Computed values

crystal, symmetry, system, theory, remark, result
GaAg6Au5, Immm, "(001) facet, t_film = 11.9 Å", HISS, -, E_vac − E_F 4.56 eV
Co3Ta2Si, P6_3/mmc, "(10-10) facet, t_film = 8.3 Å", HISS, -, computed band-gap energy 0.00 eV
CaTiO3, R-3, "neutral O vacancy, 40-atom cell, from the pure elements", LDA, doubtful: it includes the strain energy of another functional's geometry, ΔE_f 6.32 eV
CoCaBaN2, C2/m, "S_N (5-fold site), 8.33% S substitution", HSE06, -, net magnetic moment of the simulation cell (spin only) 11 μ_B; largest on-site spin moment 1.813 μ_B
ordered Hf0.75Ti0.25Te2, R-3m, -, rev-vdW-DF2, without LO-TO splitting, highest Γ-point phonon frequency 210 cm⁻¹
Cu5Ni2Co, Pm, "neutral V_Ni (next to 1 Co, 7 Cu and 4 Ni), 32-atom cell, chemical potentials of the pure elements", r2SCAN, -, ΔE_f 1.28 eV
HfZr4TiN6, Pm, -, PBEsol+DMFT, -, largest paramagnetic-state d-shell local moment at long times 0.124 μ_B; instantaneous d-shell moment (maximum over sites) 1.415 μ_B
Sc5As4Se, I4/m, "(110) facet, t_film = 6.0 Å", r2SCAN, -, mean nearest-neighbour distance 2.609 Å; distance between the top and bottom atomic planes of the slab 5.046 Å; shortest nearest-neighbor distance 2.530 Å